First-principles data

[HSE06 hybrid DFT] Cu1 Pt1 Zn3 (C2/c, #15): near-Fermi-level density of states (DOS, window half-width ≈ 0.2 eV) = 0.241 states/eV per atom